formula; space group; method; volume-normalised absorption cross-section of a small spherical particle in water over 400–700 nm [μm²/μm³]; volume-normalised absorption cross-section of a small spherical particle in water over 700–1350 nm [μm²/μm³]
orthorhombic Ta2Pt; Fmmm, No. 69; DFT (r2SCAN); 11; 4.8
tetragonal NdAgAs2; P4/nmm, No. 129; DFT (r2SCAN); 17; 7.6
monoclinic HgAs2; C2/m, No. 12; r²SCAN+rVV10; 7.0; 0.93
monoclinic Rh6B2P; C2/m, No. 12; DFT (r2SCAN); 18; 4.4